First-principles data

Ni2TeY2 in P-6m2 by r2SCAN+rVV10 => density of electronic states g(E) within roughly 0.4 eV on either side of the Fermi level 0.828 states/eV per atom
Au4In3Sb3 in P3m1, cadmium dopant on a gold site (site 3 of 4), with 25% cadmium by MS2 => density of electronic states g(E) within roughly 0.4 eV on either side of the Fermi level 0.418 states/eV per atom
D022 VAl3 in I4/mmm, Au substituting for Al (site 2 of 2), 1 in 27 by r2SCAN+rVV10 => density of electronic states g(E) within roughly 0.4 eV on either side of the Fermi level 0.348 states/eV per atom
Fe6Ni4PdPt in P4mm by DFT (LDA) => density of electronic states g(E) within roughly 0.4 eV on either side of the Fermi level 0.971 states/eV per atom, spin polarization near the Fermi level -30.73 %, largest on-site spin moment 2.580 μ_B
ScNbPd6 in P4/mmm, Pt substituting for Pd (next to 4 Nb and 8 Pd), 1 in 24 by DFT-HSE06 => density of electronic states g(E) within roughly 0.4 eV on either side of the Fermi level 0.265 states/eV per atom
ordered Hf0.5Ti0.5Se1.5Te0.5 in P21/m by DFT-PBEsol (remark: doubtful: the average over energy may be far from the value at the Fermi level itself, and can even change the other way) => density of electronic states g(E) within roughly 0.4 eV on either side of the Fermi level 0.373 states/eV per atom
DyRh2Si2 in I4/mmm by r2SCAN-L => density of electronic states g(E) within roughly 0.4 eV on either side of the Fermi level 0.750 states/eV per atom, spin polarization near the Fermi level -46.27 %, largest on-site spin moment 4.479 μ_B [measured: ordered moment 9.9 μB (for Dy, neutron diffraction)]
CoEuGe3 in I4mm, lead dopant on a germanium site (6-fold site), 1/15 substitution by DFT-PBEsol => density of electronic states g(E) within roughly 0.4 eV on either side of the Fermi level 1.435 states/eV per atom, spin polarization near the Fermi level 72.62 %, M_tot per cell 33.53 μ_B, largest on-site spin moment 6.672 μ_B
Cu3Au-type Ni3Pt, tantalum dopant on a nickel site, 1/24 substitution by DFT-r2SCAN => density of electronic states g(E) within roughly 0.4 eV on either side of the Fermi level 1.090 states/eV per atom, spin polarization near the Fermi level -68.51 %, M_tot per cell 19.88 μ_B, largest on-site spin moment 0.957 μ_B
Ti4CoPt3Si4 in Pm by r2SCAN+rVV10 => density of electronic states g(E) within roughly 0.4 eV on either side of the Fermi level 0.523 states/eV per atom
Sr4Pt2Cu6PbAs7 in Cm, far pair by DFT-PBEsol => density of electronic states g(E) within roughly 0.4 eV on either side of the Fermi level 0.364 states/eV per atom
Sc2Zn2Sn in P4/mbm by DFT-PBEsol => density of electronic states g(E) within roughly 0.4 eV on either side of the Fermi level 0.548 states/eV per atom
AuPd5Sr8 in I-4, neutral strontium monovacancy (next to 3 Pd), 28-atom supercell by DFT-PBEsol => density of electronic states g(E) within roughly 0.4 eV on either side of the Fermi level 0.435 states/eV per atom
Zr2MoGe6 in C222, neutral Mo vacancy, 36-atom cell by DFT (LDA) => density of electronic states g(E) within roughly 0.4 eV on either side of the Fermi level 0.384 states/eV per atom
AlB2-type MgB2 in P6/mmm by HSEsol => density of electronic states g(E) within roughly 0.4 eV on either side of the Fermi level 0.190 states/eV per atom
AgCuAl3 in P-3m1, Pd substituting for Ag, 1 in 8 by DFT-r2SCAN => density of electronic states g(E) within roughly 0.4 eV on either side of the Fermi level 0.257 states/eV per atom
hexagonal CoGeMn, gallium dopant on a germanium site, 1/12 substitution by DFT-PBEsol => density of electronic states g(E) within roughly 0.4 eV on either side of the Fermi level 0.780 states/eV per atom, spin polarization near the Fermi level -11.14 %, M_tot per cell 35.08 μ_B, largest on-site spin moment 2.542 μ_B
Mg2Si2Y in P4/mmm, neutral antisite silicon on the magnesium sublattice (site 2 of 2), 30-atom supercell by vdW-DF3-opt2 => density of electronic states g(E) within roughly 0.4 eV on either side of the Fermi level 0.385 states/eV per atom
Mg6SrZn4 in P-6m2, neutral zinc monovacancy (9-fold site), 33-atom supercell by HISS => density of electronic states g(E) within roughly 0.4 eV on either side of the Fermi level 0.326 states/eV per atom
Mo3Se6TaTe2 in P3m1, antimony dopant on a molybdenum site (site 2 of 3), 1/9 substitution by r2SCAN+rVV10 => density of electronic states g(E) within roughly 0.4 eV on either side of the Fermi level 0.270 states/eV per atom, spin polarization near the Fermi level -2.56 %, largest on-site spin moment 0.355 μ_B
YAuSi in P-6m2, neutral Si vacancy, 36-atom cell by DFT-PBEsol (remark: doubtful: it relaxed to a cell whose proportions differ from the given one's by over 8%) => density of electronic states g(E) within roughly 0.4 eV on either side of the Fermi level 0.512 states/eV per atom
BaZn3P3 in Pm-3n, neutral P-on-Zn antisite, 28-atom cell by DFT-r2SCAN => density of electronic states g(E) within roughly 0.4 eV on either side of the Fermi level 0.118 states/eV per atom
layered perovskite distrontium ruthenate by DFT-PBEsol => density of electronic states g(E) within roughly 0.4 eV on either side of the Fermi level 0.456 states/eV per atom
AuCa2CuP2 in P-6m2, neutral antisite gold on the calcium sublattice, 24-atom supercell by r2SCAN+SOC (remark: doubtful: the average over energy may be far from the value at the Fermi level itself, and can even change the other way) => density of electronic states g(E) within roughly 0.4 eV on either side of the Fermi level 0.114 states/eV per atom
La4Sr in I4/mmm, yttrium dopant on a strontium site, 1/5 substitution by DFT-HSE06 => density of electronic states g(E) within roughly 0.4 eV on either side of the Fermi level 1.256 states/eV per atom
Fe4Mn2Ni5Pd in P2/m, cobalt dopant on a manganese site, 1/4 substitution by DFT-HSE06 => density of electronic states g(E) within roughly 0.4 eV on either side of the Fermi level 0.359 states/eV per atom, spin polarization near the Fermi level -38.55 %, M_tot per cell 44.93 μ_B, largest on-site spin moment 3.864 μ_B
InLa2Zn in P4/mmm by DFT-r2SCAN => density of electronic states g(E) within roughly 0.4 eV on either side of the Fermi level 0.822 states/eV per atom
LaPtPdAl2 in P4/nmm, neutral Al vacancy (5-fold site), 30-atom cell by DFT-HSE06 => density of electronic states g(E) within roughly 0.4 eV on either side of the Fermi level 0.508 states/eV per atom
C6Nb5Ta in R32, sulfur dopant on a carbon site (site 3 of 3), 1/12 substitution by DFT-PBEsol => density of electronic states g(E) within roughly 0.4 eV on either side of the Fermi level 0.465 states/eV per atom
La3O3Sn in C2/m by DFT-HSE06 (remark: doubtful: the average over energy may be far from the value at the Fermi level itself, and can even change the other way) => density of electronic states g(E) within roughly 0.4 eV on either side of the Fermi level 0.169 states/eV per atom
Cr4W in I4/m, neutral oxygen in an interstitial position, 25-atom supercell by DFT-r2SCAN => density of electronic states g(E) within roughly 0.4 eV on either side of the Fermi level 0.764 states/eV per atom
Zr4CuGa in I422, neutral Cu-on-Zr antisite, 24-atom cell by DFT-r2SCAN => density of electronic states g(E) within roughly 0.4 eV on either side of the Fermi level 0.913 states/eV per atom